Computed values

[DFT (r2SCAN)] Li2Fe5O8 (C2/m): atomic volume = 9.9 Å³ per atom